Computed values

compound  symmetry  theory  E_f [eV atom⁻¹]
YSc3  Imm2  DFT-r2SCAN  0.04
MgCoCr4O8  F-43m  r²SCAN+U  -2.38
Eu3V2O8  C2  DFT-r2SCAN  -3.10
MnNp3S6  Cmc21  DFT-r2SCAN  -1.88
HgCdBr3  C2/m  r²SCAN+rVV10  -0.80
Pd2Au3Zn  P-1  DFT-r2SCAN  -0.22
Cs2In7Bi  P-4m2  DFT-r2SCAN  -0.25
KGePo3  P-1  r²SCAN+rVV10  -0.33
LiBaNpTe3  Cmcm  r²SCAN+rVV10  -1.59
CsCuBe2F8  R-3  DFT-r2SCAN  -2.84
TiGeTe  P4/nmm  r²SCAN+rVV10  -0.65
NaAgInF6  P42nm  DFT-r2SCAN  -2.34
La3Pt2Ga4  C2/m  DFT-r2SCAN  -0.95
SrAgCuSe2  C2/m  DFT-r2SCAN  -0.95
CsLiPuO3  P21/m  r²SCAN+U  -2.66
Fr3RhF6  Fm-3m  DFT-r2SCAN  -2.55
Tl2InSbCl6  R3  r²SCAN+rVV10  -1.11
Sc6Rh2Ag  Immm  DFT-r2SCAN  -0.52
La3Rh4Ge4  I-43m  DFT-r2SCAN  -0.89
K2OsO4  C2/m  DFT-r2SCAN  -1.51
Sc2Pd2In  P4/mbm  DFT-r2SCAN  -0.87
rock salt-derived Mg2NbN3  C2/m  DFT-r2SCAN  -1.22
Ba2Sr4As3F2  I4/mmm  r²SCAN+rVV10  -2.06
Na2IrTeO6  R3  DFT-r2SCAN  -1.35